First-principles data

Formula	Symmetry	System	Method	Remark	Result
Ru(0001) slab, initially bare, with O surface coverage of 7.9 atoms per square nanometre	-	reaction 1/2 O2(g) → O(surface), 0.76 nm² surface cell	rev-vdW-DF2//r²SCAN+rVV10	r2SCAN+rVV10 missed its lab check	mean reaction energy (from zero up to this coverage) -2.81 eV; mean reaction energy (from 5.3 per nm² up to this coverage) -2.49 eV
TiN(100) (clean surface)	-	reaction Ru(EtCp)(dmpd) → Ru(dmpd)* + EtCp* (Ru(EtCp)(dmpd) = (2,4-dimethylpentadienyl)(ethylcyclopentadienyl)ruthenium) at a full inhibitor layer of butanal (bound by butanal → C4H7O* + ½ H2; 5.6 per nm²), less one molecule per cell,, 1.78 nm² supercell, gas pressure 10 Pa	transition-state theory on r²SCAN+rVV10	not checked against measurements; a structure isn't fully relaxed; a surface atom is drawn up, over an unknown barrier; from a constrained structure, not a true saddle; its electronic state is in doubt; the final products' energy is unknown; with estimated vibrations	log10 of the net rate per site in s⁻¹, ignoring competing reactions (150 °C) -73.2; log10 of the net rate per site in s⁻¹, ignoring competing reactions (250 °C) -59.5; log10 of the net rate per site in s⁻¹, ignoring competing reactions (350 °C) -50.1
a (101) superlattice of rutile TiO2 and HfO2	-	2 and 1 cation planes in turn, stress-free, space group P21/c, the ideal rutile cell's axes, single domain at 0 K and fixed strain	DFT (PBEsol)	the same calculation in r2SCAN+rVV10 missed its lab check; the rutile cell can't hold a distortion that may lower it; undoped rutile TiO2 comes out much too soft	mean static permittivity 192; static permittivity normal to the layers 90.9; static permittivity along a 114; static permittivity along b 320; static permittivity along c 141
bare C54-TiSi2(001)	-	reaction [C4H9S]* + HfCl4 → Cl* + [C4H9S]HfCl3 at a full inhibitor layer of butanethiol (bound by BuSH → C4H9S* + H*; 5.1 per nm²), 1.57 nm² cell, gas at 10 Pa	transition-state theory on rev-vdW-DF2//r²SCAN+rVV10	not checked against measurements; a higher saddle may lie on the way; from a constrained structure, not a true saddle; other bonds change too; the slab has a lower form; with estimated vibrations	log10 of the net rate per site in s⁻¹, ignoring competing reactions (150 °C) -29.1; log10 of the net rate per site in s⁻¹, ignoring competing reactions (250 °C) -23.7; log10 of the net rate per site in s⁻¹, ignoring competing reactions (350 °C) -20.0
4H-SiC	P63mc	Ti on Si's site next to a vacancy of C, 4H polytype, charge +1, spin 1/2, on the hexagonal site of C and the quasi-cubic site of Si, about Cs symmetry, nucleus: Ti with 3 C at 2.00 to 2.13 Å, part of the defect and with the most spin	hybrid DFT (HSE06)	transition-metal guests' couplings missed their lab check; the orbital term is left out, and may be large	axial ⁴⁷Ti hyperfine coupling b (A∥ = a + 2b) 6.99 MHz
AlHCl2* → AlCl2* + H* on the Al-terminated θ-CuAl2(001) surface	-	-	harmonic transition-state theory on r²SCAN+rVV10//rev-vdW-DF2	the same calculation in rev-vdW-DF2 missed its lab check on barriers	log10 of the forward rate constant in s⁻¹ (200 °C) 8.2; log10 of the forward rate constant in s⁻¹ (300 °C) 9.1; log10 of the forward rate constant in s⁻¹ (400 °C) 9.7; log10 of the backward rate constant in s⁻¹ (300 °C, per site at unit coverages) 11.3; log10 of the reaction probability per collision from the gas (300 °C) 0.0
O interstitial in 5:1:3 (In:Ga:Zn) amorphous In-Ga-Zn oxide	-	site that forms a peroxide in charge state 0, with one O bonded to Zn at 2.03 Å and In at 2.18 and 2.65 Å and the other to In at 2.10 and 2.16 Å, E$_F$ at the CBM, referenced to ½O$_2$	HSE06 (relaxed in HSE06)	a learned potential made the glass; not checked against measurements, and a related check on crystals missed; one site in one model	formation energy (charge 0) 1.13 eV; formation energy (charge -1) 0.66 eV; formation energy (charge -2) -0.23 eV
the gas-phase dissociative ionization e⁻ + SiHCl2 → SiCl2 + H⁺ + 2 e⁻	-	-	CCSD(T)//ωB97X-D3(BJ)	not checked against measurements	thermochemical threshold energy at 0 K 15.58 eV